Calculated properties

We ran r2SCAN on an O atom (bonded to 2 Ga and 1 Zn; 2.76 Å from the defect) at an O vacancy holding one H (charge -1; as H on metal; the missing O was bonded to 2 In and 1 Ga; nearest metals Ga at 1.7 Å, In at 1.9 Å, Ga at 3.3 Å, Zn at 3.6 Å and In at 3.7 Å) in InGaZnO4 in a low-density amorphous state at 4.75 g/cm³ (remark: such values missed their lab check; a learned potential made the glass; it may ionize in a larger cell; metals trap two of the electrons, and in HSE06 such forms are almost never as stable as charge +1) and found that its ¹⁷O C_Q is 5.05 MHz and its η_Q is 0.44.